[DFT-PBE] rhombohedral Co₈NbTa₃ (space group #160), FM spin arrangement: density of states N(E) averaged over approximately EF ± 0.4 eV = 1.486 states/eV per atom, spin polarization ratio near the Fermi energy = -10.02 %, largest on-site spin moment = 0.334 μ_B
[RPBE] triclinic H₃LiNbO (space group #2): density of states N(E) averaged over approximately EF ± 0.4 eV = 0.153 states/eV per atom
[DFT-PBE] W2GeSi3 (space group Cmmm), -1% uniaxial strain along [100]: density of states N(E) averaged over approximately EF ± 0.4 eV = 0.169 states/eV per atom
[DFT-PBE] HfZr4S5Se5 (space group P3m1), on the lattice of HfTi4S5Se5: density of states N(E) averaged over approximately EF ± 0.4 eV = 0.188 states/eV per atom
[DFT (LDA)] trigonal MoReS₂Te₂ (space group #156), biaxially strained by +1.5% in the (0001) plane: density of states N(E) averaged over approximately EF ± 0.4 eV = 0.490 states/eV per atom
[DFT-r2SCAN] cubic Ge₃Sb₄ (space group #227): density of states N(E) averaged over approximately EF ± 0.4 eV = 0.641 states/eV per atom, second-order elastic constant C11 = 53.90 GPa, second-order elastic constant C12 = 50.67 GPa, second-order elastic constant C44 = -0.26 GPa
[optB88-vdW] Mg14AlBi (space group P-6m2): density of states N(E) averaged over approximately EF ± 0.4 eV = 0.412 states/eV per atom
[r²SCAN+D3(BJ)+SOC] delta3-MoN, biaxially strained by +0.75% in the (0001) plane: density of states N(E) averaged over approximately EF ± 0.4 eV = 0.364 states/eV per atom
[DFT-PBEsol] cubic Fe₄LaSb₁₂ (space group #204): density of states N(E) averaged over approximately EF ± 0.4 eV = 0.356 states/eV per atom, spin polarization ratio near the Fermi energy = -35.79 %, largest on-site spin moment = 0.259 μ_B
[r²SCAN+rVV10] Nb2S3Se (space group P-6m2) (remark: doubtful): density of states N(E) averaged over approximately EF ± 0.4 eV = 0.673 states/eV per atom
[DFT-PBEsol] WZrTi2Si8 (space group Amm2), on the lattice of HfZrTi2Si8: density of states N(E) averaged over approximately EF ± 0.4 eV = 0.424 states/eV per atom
[DFT-PBE] trigonal Ag₂Au₉CuIn₃ (space group #156), under an applied pressure of 2 GPa: density of states N(E) averaged over approximately EF ± 0.4 eV = 0.322 states/eV per atom
[DFT-PBEsol] trigonal Ag₅Au₄In₃ (space group #156) (remark: doubtful): density of states N(E) averaged over approximately EF ± 0.4 eV = 0.255 states/eV per atom
[MS2] simple cubic Sn: density of states N(E) averaged over approximately EF ± 0.4 eV = 0.545 states/eV per atom
[DFT-PBE] monoclinic S₈TaW₃ (space group #8), biaxially strained by +2% in the (100) plane, cell otherwise fixed (remark: doubtful): density of states N(E) averaged over approximately EF ± 0.4 eV = 0.216 states/eV per atom
[AM05] hexagonal AlC₄SiZr₆ (space group #187), cell parameters taken from Ti₆AlSiC₄: density of states N(E) averaged over approximately EF ± 0.4 eV = 0.337 states/eV per atom